At the B2GP-PLYP-D3(BJ)//ωB97X-D3(BJ) level, the gas-phase dissociative ionization e⁻ + Ir(C5Me5)(cod) → Ir(C5Me5) + cod⁺ + 2 e⁻ (cod: 1,5-cyclooctadiene) (remark: not checked against measurements; a ground state's spin is unsure) shows a thermochemical onset at 0 K of 14.13 eV.

According to a mean-field microkinetic model on optB88-vdW//rev-vdW-DF2 (worse than guessing on published processes), thermal CoSi ALD with [Co(acac)3] as the precursor followed by SiHCl3 and then H2 as co-reactants on the mixed Co–Si termination of CoSi(100) (doses: 10 Pa for 2 s then 100 Pa for 10 s then 100 Pa for 10 s, with 5 s purges, acac: acetylacetonate) (remark: this model missed its lab check; the model has no sink for the precursor's carbon, so any that stays limits growth; some by-products' volatility is assumed; etching; that may be false, as this functional puts deposition too far uphill; etching may be this functional's error) has a net Co GPC at 400 °C of -2.4 atoms/nm² and a net Si GPC at 400 °C of -2.4 atoms/nm².

At the DFT (r2SCAN) level, an O atom (bonded to 3 In; 3.06 Å from the defect) at an O vacancy (charge +2; the missing O was bonded to 4 In; nearest metals In at 2.0 Å, In at 2.2 Å, In at 2.3 Å, In at 3.0 Å and Ga at 3.2 Å) in amorphous In-Ga mixed oxide with a molar In-to-Ga ratio of 3:1 (remark: such values missed their lab check; a learned potential made the glass; the sign means little, as η is near 1) shows a ¹⁷O NMR quadrupolar coupling parameter C_Q of 4.14 MHz and an asymmetry parameter η of the electric field gradient tensor of 0.95.

At the RPBE ΔSCF on r2SCAN+rVV10 geometries level, a surface W atom (bonded to 10 W, and to W of the adsorbate; level with the adsorbate-free surface's top heavy atom) beside reacted WCl5 (split into Cl3W (on W) and 2 × Cl (on W)) on bare W(110) (coverage 0.88 per nm²) (remark: its lab check passed, but had no case like this; other products may be lower) shows a W 4f7/2 binding energy (referenced to the Fermi level, calibrated to one measured line) of 30.99 eV and a ΔBE(W 4f7/2) vs. the substrate peak of -0.41 eV.

According to r2SCAN-D4//ωB97X-D3(BJ), gaseous Rh(allyl) (name: (allyl)rhodium) (remark: not checked against measurements; more diffuse functions might bind the anion more) has an adiabatic electron affinity of 0.36 eV and a VDE of the anion of 0.34 eV.

At the DFT (r2SCAN) level, an interstitial hydrogen atom in wurtzite BeO (space group P6_3mc) (in its lowest form at each charge) (remark: not checked against measurements) shows a lowest principal elastic dipole moment at charge -1 and EF = Ev (positive sign: defect expands the lattice) of 8.2 eV, an intermediate principal component of the defect elastic dipole in charge state -1, Fermi energy at the valence-band maximum, positive for a defect that expands the host of 9.9 eV and a P1 in the -1 charge state for EF = Ev (elastic dipole principal values ordered P1 ≥ P2 ≥ P3, positive for dilatation of the crystal) of 9.9 eV.

According to RPBE on rescaled r2SCAN geometries, a free-standing 0.98 nm diameter [111] nanowire of Ag (space group Fm-3m) (31 atoms per repeat) has a Fermi-level DOS per atom of 0.383 states/(eV atom).

At the DFT (r2SCAN) level, Si substituting for Al at the Σ5 (310)[001] symmetric tilt grain boundary in RhAl with the CsCl structure (one solute atom per 0.84 nm²) (remark: not checked against measurements) shows a segregation energy at the most stable site, relative to a substitutional site in bulk RhAl (negative = favorable segregation) of -0.56 eV.

According to DFT (r2SCAN), vacancy-assisted diffusion of substitutional chromium on ruthenium sites in hexagonal close-packed Ru (path: the lowest for long-range travel) has a migration energy ΔEm of 2.04 eV.

According to optB88-vdW//rev-vdW-DF2, the ligand detachment step on Al3Ta(110) with Al termination (Ta(CH3CH(CH2)CH3)Br4* → TaBr4* + CH3CH(CH2)CH3*) (remark: this method puts whole depositions too far uphill) has a reaction energy at infinite separation of the adsorbed species of -1.16 eV.

At the LDA + Landauer transport level, the Cu(111)/CoSi(001) (fcc/B20) heterointerface (listed from the bottom up, matched at 14:4 surface cells, strained by up to 0.5%, each crystal's close-packed rows turned from the last one's by 8°) (remark: the same calculation in r2SCAN missed its lab check on sharp joins of pure metals; an idealized interface; sensitive to the cell, as the crystal has few channels; its magnetic state is unsure) shows a spin-up specific resistance of 44.0 fΩ m² and a RA_↓ of 44.0 fΩ m².

At the DFT (r2SCAN) level, a substitutional sodium atom in C (space group Fd-3m) (in its lowest form at each charge) (remark: the spin is unsure) shows a defect relaxation volume in charge state -1 at EF = E_VBM of 10.8 Å^3, a relaxation volume at charge -1, Fermi level at the bottom of the conduction band of 9.9 Å^3, a minimum dE_f/dε over defect orientations for biaxial tensile strain in the (001) plane, q = -1, EF at the VBM of -569 meV/%, a (dE_f/dε_∥)_max over orientations, (001) biaxial strain, tension positive, q = -1, EF = E_VBM of -526 meV/%, a rate of change of the formation energy with uniaxial-stress tensile strain along [110], q = -1, Fermi energy at the valence band edge, lowest value over orientations of -283 meV/% and a maximum strain derivative of the defect formation energy over orientations, uniaxial tension along [110], charge state -1, Fermi level at the VBM of -259 meV/%.

According to hybrid DFT (HSE06), a zinc dopant on a silicon site in beta-Si3N4 (charge -1, spin 1/2, about Cs symmetry, nucleus: Zn with 4 N at 1.91 to 1.99 Å, part of the defect, 1.99 Å from the atom with the most spin) (remark: the isotropic part lacks core polarization) has a ⁶⁷Zn Fermi contact parameter a of -12.8 MHz and a b(⁶⁷Zn) (hyperfine convention A∥ = a + 2b) of -1.83 MHz.

At the transition-state theory on optB88-vdW//r2SCAN+rVV10 level, the reaction O-H* + Mo(NMe2)4 → O-Mo(NMe2)3* + HNMe2 (Mo(NMe2)4 = tetrakis(dimethylamido)molybdenum) at a full inhibitor layer of (dimethylamino)trimethylsilane (bound by SiMe3(NMe2) + H* → SiC3H9* + C2H7N; 2.8 per nm²) on a-SiO2 with a surface OH coverage of 4.1 per nm² (1.45 nm² cell, gas at 10 Pa) (remark: not checked against measurements; from a constrained structure, not a true saddle; one patch of a glass that a learned potential made; the slab has a lower form; with estimated vibrations) shows an Arrhenius activation energy for reaction from the adsorbed state (250 °C) of 2.58 eV, a log10 of the surface reaction rate constant relative to the adsorbed state, k in s⁻¹, T = 250 °C of -15.0, a log10(k_−1/s⁻¹) for the reverse step at 250 °C of 5.4 and a log10 of the reaction probability per impingement at T = 250 °C of -27.2.

According to r2SCAN + Landauer transport, interstitial oxygen at the asymmetric Σ27 grain boundary (1 -4 1)/(-11 -4 5) in body-centred cubic molybdenum (35.4° misorientation) (site ranked 3 of 87 from the most stable by a learned potential, 0.79 solute atoms per nm²) (remark: this method missed its lab check on pure metals' clean boundaries) has a segregation-induced change in GB specific resistance of 0.017 fΩ m², a RA of 0.962 fΩ m², a mean electron reflectance with the (1 -4 1) grain as the incident side of 54.3 %, a mean electron reflectance with the (-11 -4 5) grain as the incident side of 53.6 % and an area-normalized Landauer conductance of 0.5612 ×10¹⁵ S/m².

At the DFT (r2SCAN) level, oxygen vacancy (V_O) close to the interface between amorphous SiO2 and amorphous InGaZnO4 (1.6 Å into the amorphous SiO2 from interface 1, total charge +2, reaction: H in the O vacancy + H on a nearby anion → the vacancy + H2) (remark: one path at one site in one model; an end point may not be fully relaxed; may include a change elsewhere in the stack; more than one step, with one saddle converged; the path dips below its start; not checked against measurements) shows a forward barrier height of 1.03 eV.

At the RPBE//r2SCAN+rVV10 level, the reaction H(surface) + 1/2 F2(g) → F(surface) + 1/2 H2(g) on Si0.5Ge0.5(100)-(2×1), one H per dimer atom, with 3.3 H per nm² then replaced by F (1.23 nm² cell) (remark: r2SCAN+rVV10 missed its lab check on metals; one random arrangement of the alloy) shows an average reaction energy from zero to this coverage of -3.56 eV.

At the a collision-limit estimate on r2SCAN-D4//PBE0-D3(BJ) level, the gas-phase reaction Sn(vinyl)4 → Sn(vinyl)3 + vinyl (remark: not checked against measurements) shows a log10 of an upper bound on the high-pressure rate constant in s⁻¹ at 200 °C of -12.4, a log10 of an upper bound on the high-pressure rate constant in s⁻¹ at 300 °C of -6.9 and a log10 of an upper bound on the high-pressure rate constant in s⁻¹ at 400 °C of -3.0.

At the hybrid DFT (HSE06) level, a strontium dopant on a hafnium site in monoclinic HfO2 (space group P2_1/c) (net spin 1 μB at charge -1 and 0 μB at charge -2) (remark: one charge is never the lowest (negative U); such barriers missed their lab check, and real ones can be far lower) shows a classical e⁻ capture barrier (CCD curve crossing, q_initial = -1) of 1.09 eV.

According to HSE06 on r2SCAN geometries, an O atom (neighbours Ga at 1.85 Å (which has 4 O), Ga at 1.85 Å (4 O), Ga at 2.05 Å (4 O); 2.84 Å from the defect) at an O vacancy (charge +1; the missing O was bonded to 3 Ga; nearest metals Ga at 1.8 Å, Ga at 1.9 Å, Ga at 2.6 Å, Ga at 3.1 Å and Ga at 3.5 Å) in amorphous Ga2O3 (remark: a learned potential made the glass; this form is never the stable one in HSE06) has an integrated s spin density within the atom's PAW sphere of 0.010 electrons and a p-orbital spin population in the atom's PAW sphere of 0.049 electrons.

At the r2SCAN-D4//ωB97X-D3(BJ) level, the gas-phase ion-pair formation e⁻ + SeO3 → SeO2⁺ + O⁻ + e⁻ (remark: not checked against measurements) shows a thermochemical onset at 0 K of 12.22 eV.

According to r2SCAN+rVV10, imidazole adsorbed on hydroxylated monoclinic ZrO2(-111), with 4.5 bridging OH per nm² (coverage 0.75 per nm², intact) (remark: not checked against measurements) has an adsorption energy (negative if bound) of -1.33 eV.

At the ωB97M-V//ωB97X-D3(BJ) level, the splitting of a free GaFI molecule into neutral GaI and F fragments (remark: not checked against measurements) shows a bond cleavage energy at 0 K of 3.23 eV.

According to DFT (PBEsol), FeAl6 (space group Cmcm) (r2SCAN structure, axes b < a < c) has an areal ballistic conductance for transport normal to the (111) plane of 0.355 ×10¹⁵ S/m².